compound  space group  theory  remark  bulk over shear modulus  longitudinal sound speed [km/s]  transverse sound speed [km/s]  mean sound speed [km/s]  Debye temperature [K]  minimum lattice thermal conductivity [W/(m K)]
NbNiRu  Amm2, No. 38  DFT-r2SCAN  metallic, and in good metals electrons carry most of the heat  2.58  6.05  3.06  3.43  425  1.2